| compound | symmetry | method | computed band gap E$_g$ [eV] |
|---|---|---|---|
| monoclinic MgCdHgZnS$_4$ | Pm, monoclinic | HSE06 | 2.23 |
| WNi3 | Pm-3m | rev-vdW-DF2 | 0.00 |